First-principles data

| compound | case | method | remark | result |
|---|---|---|---|---|
| Pbca-phase ZrO2:Sn (Sn on 6.25% of cation sites) containing uncompensated vacancies on 1.56% of O sites | zero stress, one Zr30Sn2O63 special quasirandom structure (SQS) | r2SCAN+rVV10 | - | unit-cell volume per cation site 33.67 Å^3 |
| antipolar orthorhombic (Pbca) ZrO2 with La on 6.25% of the cation sites and compensating vacancies on 1.56% of the O sites, with the dopants filling adjacent cation planes in turn, normal to the polar phase's c axis | stress-free, Zr30La2O63 cell | r2SCAN+rVV10 | - | unit-cell volume per cation site 34.25 Å^3 |
| titanium-doped Hf0.5Zr0.5O2 in the polar Pca2_1 phase, Ti on 3.12% of cation sites | zero stress, one Zr16Hf15TiO64 SQS supercell, best unconstrained minimum-energy path found for switching 32 f.u. | r2SCAN+rVV10 | - | average volume per cation in the transition-state structure 33.49 Å^3; computed energy gap (at the transition state) 3.74 eV |
| rock salt Al0.83Sc0.17N with Gd on 12.5% of the cation sites | stress-free, one quasi-random Al34Sc8Gd6N48 cell | r2SCAN+rVV10 | - | unit-cell volume per cation site 19.83 Å^3 |
| Zn-doped wurtzite GaN with 18.8% cation substitution and compensating N vacancies on 6.25% of N sites | zero stress, one Ga39Zn9N45 SQS supercell, best unconstrained minimum-energy path found for switching 48 f.u. | r2SCAN+rVV10 | - | average volume per cation in the transition-state structure 23.82 Å^3; saddle-point c/a ratio 1.645; computed energy gap (at the transition state) 0.89 eV |
| tetragonal (P42/nmc) Hf0.5Zr0.5O2 with Nb on 6.25% of the cation sites and N on 3.12% of the anion sites | stress-free, one quasi-random Hf15Zr15Nb2O62N2 cell | r2SCAN+rVV10 | - | unit-cell volume per cation site 33.35 Å^3 |
| scandium-doped ZrO2 in the polar Pca2_1 phase, Sc on 6.25% of cation sites with compensating V_O on 1.56% of O sites | (001) epitaxial film, 0% biaxial strain, alloy modeled by one Zr30Sc2O63 SQS | r2SCAN+rVV10 | - | unit-cell volume per cation site 33.89 Å^3; mean anion polar displacement (fluorite reference) 0.272 angstrom; average biaxial film stress σ_f (compressive negative) 0.0 GPa |
| wz-AlN with a cation-site In concentration of 33.3% | (0001) epitaxial film, -1% biaxial strain, alloy modeled by one Al32In16N48 SQS | r2SCAN+rVV10 | - | unit-cell volume per cation site 23.45 Å^3; c/a lattice parameter ratio 1.638; average internal parameter u 0.3767; average biaxial film stress σ_f (compressive negative) -4.1 GPa |
| polar orthorhombic (Pca21) ZrO2 with Gd on 6.25% of the cation sites, Ce on 3.12% of the cation sites and compensating vacancies on 1.56% of the O sites | stress-free, one quasi-random Zr29Gd2CeO63 cell, uniform polarization reversal with oxygen crossing the cation planes, through Pbcm | r2SCAN+rVV10 | 4f levels left out | average volume per cation in the transition-state structure 33.90 Å^3; computed energy gap (at the transition state) 2.03 eV |
| Sc/Mo co-doped tetragonal ZrO2 (P42/nmc) with 6.25% Sc and 3.12% Mo on the cation sites | zero stress, one Zr29Sc2MoO64 special quasirandom structure (SQS) | r2SCAN+rVV10 | - | unit-cell volume per cation site 33.50 Å^3 |
| layered hexagonal (held flat) Al0.75Sc0.25N with Ga on 8.33% of the cation sites | clamped to the wurtzite phase's (0001) plane at 0% biaxial strain, one quasi-random Al32Sc12Ga4N48 cell | r2SCAN+rVV10 | - | unit-cell volume per cation site 20.30 Å^3; c/a lattice parameter ratio 1.399; average biaxial film stress σ_f (compressive negative) -27.7 GPa |
| titanium-doped Hf0.5Zr0.5O2 in the polar Pca2_1 phase, Ti on 6.25% of cation sites | film orientation (001), -2% biaxial strain, single quasi-random Hf15Zr15Ti2O64 supercell, lowest unconstrained path located for switching 32 formula units | r2SCAN+rVV10 | - | average volume per cation in the transition-state structure 32.38 Å^3; computed energy gap (at the transition state) 3.44 eV |
| wz-ZnO with a cation-site Sr concentration of 25% | stress-free, single Zn36Sr12O48 special quasirandom structure, collective polarization reversal through the hexagonal-BN-like intermediate | r2SCAN+rVV10 | - | average volume per cation in the transition-state structure 26.30 Å^3; saddle-point c/a ratio 1.335; computed energy gap (at the transition state) 1.81 eV |
| layered hexagonal GaN doped with 8.33 cat% La, held flat | lattice-matched in plane to wurtzite (0001), biaxially strained by -1%, one SQS supercell (Ga44La4N48) | r2SCAN+rVV10 | - | unit-cell volume per cation site 25.00 Å^3; c/a lattice parameter ratio 1.736; average biaxial film stress σ_f (compressive negative) -10.9 GPa |
| rocksalt-structured Al0.83Sc0.17N with substitutional Y at a cation fraction of 4.17% | zero stress, one Al38Sc8Y2N48 special quasirandom structure (SQS) | r2SCAN+rVV10 | - | unit-cell volume per cation site 18.19 Å^3 |
| wurtzite GaN with Be on 8.33% of the cation sites and O on 8.33% of the anion sites | stress-free, one quasi-random Ga44Be4N44O4 cell, uniform polarization reversal through the layered hexagonal structure | r2SCAN+rVV10 | - | average volume per cation in the transition-state structure 21.79 Å^3; saddle-point c/a ratio 1.459; computed energy gap (at the transition state) 2.03 eV |
| Ca-Hf codoped zincblende AlN with 8.33% and 8.33% of the cations replaced, respectively | zero stress, one Al40Ca4Hf4N48 special quasirandom structure (SQS) | r2SCAN+rVV10 | - | unit-cell volume per cation site 22.48 Å^3 |
| polar orthorhombic (Pca21) ZrO2 with Lu on 6.25% of the cation sites and Nb on 6.25% of the cation sites | stress-free, one quasi-random Zr28Lu2Nb2O64 cell, lowest unconstrained path found for polarization reversal in 32 formula units | r2SCAN+rVV10 | - | average volume per cation in the transition-state structure 34.03 Å^3; computed energy gap (at the transition state) 3.74 eV |
| rocksalt-structured AlN with substitutional Gd at a cation fraction of 4.17% | zero stress, one Al46Gd2N48 special quasirandom structure (SQS) | r2SCAN+rVV10 | - | unit-cell volume per cation site 17.14 Å^3 |
| tin-doped HfO2 in the polar Pca2_1 phase, Sn on 6.25% of cation sites | (001) epitaxial film, -2% biaxial strain, alloy modeled by one Hf30Sn2O64 SQS | r2SCAN+rVV10 | - | unit-cell volume per cation site 32.22 Å^3; mean anion polar displacement (fluorite reference) 0.297 angstrom; average biaxial film stress σ_f (compressive negative) -10.4 GPa |
| cubic rocksalt (B1) Al0.75Sc0.25N with zinc and silicon substituting 8.33% and 8.33% of the cations, respectively | zero stress, one Al28Sc12Si4Zn4N48 special quasirandom structure (SQS) | r2SCAN+rVV10 | - | unit-cell volume per cation site 18.26 Å^3 |
| cubic zinc-blende GaN with 33.3% of the cations substituted by Dy | zero stress, one Ga32Dy16N48 special quasirandom structure (SQS) | r2SCAN+rVV10 | - | unit-cell volume per cation site 26.58 Å^3 |
| wz-Al0.67Sc0.33N with a cation-site Ga concentration of 8.33% | (0001) epitaxial film, biaxial strain of +3%, alloy modelled by one Al28Sc16Ga4N48 SQS, spatially uniform P reversal passing through hexagonal BN-like layers | r2SCAN+rVV10 | - | average volume per cation in the transition-state structure 21.52 Å^3; saddle-point c/a ratio 1.305; computed energy gap (at the transition state) 1.90 eV |
| silicon-doped Hf0.5Zr0.5O2 in the polar Pca2_1 phase, Si on 3.12% of cation sites | zero external stress, single Zr16Hf15SiO64 SQS cell, concerted ferroelectric switching via tetragonal geometry | r2SCAN+rVV10 | - | average volume per cation in the transition-state structure 33.62 Å^3; computed energy gap (at the transition state) 4.61 eV |